DFT results

r²SCAN gives SrP2TeO8 (#14) a bulk elastic modulus of 66 GPa. r2SCAN+rVV10 gives MgGa2TeSe3 (P1) a bulk elastic modulus of 38 GPa. r²SCAN gives Ni4GeSi3 (P21/m) a bulk elastic modulus of 172 GPa. r²SCAN gives GaPO3Se (P1) a bulk elastic modulus of 29 GPa. r²SCAN gives ordered Ta1.5Nb1.5Rh (#25) a bulk elastic modulus of 226 GPa. r2SCAN+rVV10 gives BiK2RbSe3 (#198) a bulk elastic modulus of 17 GPa. r2SCAN+rVV10 gives CdSr2AsP (#36) a bulk elastic modulus of 48 GPa. r²SCAN gives CrLiCsO4 (#14) a bulk elastic modulus of 30 GPa. r2SCAN+rVV10 gives ordered Hg0.5Cd0.5Se (#8) a bulk elastic modulus of 54 GPa. r²SCAN gives GaIr4La2Sb3 (#115) a bulk elastic modulus of 147 GPa. r²SCAN gives PbAgHo (#186) a bulk elastic modulus of 72 GPa. r²SCAN predicts that Al9NiMg (#194) has a bulk elastic modulus of 80 GPa. r2SCAN+rVV10 predicts that In3BiSe (P21/m) has a bulk elastic modulus of 28 GPa. r²SCAN predicts that ErCuW2O8 (P-1) has a bulk elastic modulus of 103 GPa. r²SCAN gives TiCoGa5 (P4/mmm) a bulk elastic modulus of 122 GPa. r²SCAN gives Ruddlesden-Popper Ba2PbO4 (I4/mmm) a bulk elastic modulus of 97 GPa. r²SCAN gives WYB3 (#11) a bulk elastic modulus of 218 GPa. r²SCAN gives Ta8N (#136) a bulk elastic modulus of 225 GPa. r²SCAN gives chalcopyrite CdSiAs2 a bulk elastic modulus of 68 GPa. r²SCAN gives Ga4Pd5Sr2 (#69) a bulk elastic modulus of 88 GPa. r²SCAN gives ordered YTe0.25Se0.25S0.5 (#10) a bulk elastic modulus of 82 GPa. r²SCAN gives La8CoSn2 (C2/m) a bulk elastic modulus of 43 GPa. r²SCAN predicts that La5AlSi2O13 (Pm) has a bulk elastic modulus of 129 GPa. r2SCAN+rVV10 predicts that Cs3OCl (Pnma) has a bulk elastic modulus of 19 GPa. r²SCAN gives MgSc2S4 (Fd-3m) a bulk elastic modulus of 76 GPa. r²SCAN gives Sr3Ca3Pd4 (Amm2) a bulk elastic modulus of 39 GPa. r2SCAN+U predicts that Cr2CuO5 (#15) has a bulk elastic modulus of 177 GPa. r²SCAN gives AuMg2Ca (#63) a bulk elastic modulus of 47 GPa. r²SCAN gives SrLaMg2 (P4/mmm) a bulk elastic modulus of 27 GPa. r²SCAN gives Cs3N4H12F3 (#220) a bulk elastic modulus of 24 GPa. r2SCAN+rVV10 predicts that CdAs2 (#92) has a bulk elastic modulus of 53 GPa. r2SCAN+U predicts that CaMn2F6 (P42/mnm) has a bulk elastic modulus of 86 GPa.